DFT results

wurtzite BeO (P6₃mc), vacancy-assisted diffusion of substitutional Ti on Be sites, path: the lowest for long-range travel within one plane, charge 0; DFT-PBEsol (remark: not checked against measurements); migration barrier E_m: 2.27 eV
hafnium carbide (HfC) (Fm-3m), Agᵢ diffusion; RPBE on r2SCAN geometries (remark: not checked against measurements); migration barrier in all three dimensions: 2.51 eV; formation energy of the highest transition state for Ag migration, referenced to bulk Ag: 10.66 eV; ΔE (true interstitial − most stable form, on a host atom's site): 1.52 eV; diffusion barrier between interstitial sites, excluding paths that rest on a host atom's site: 1.00 eV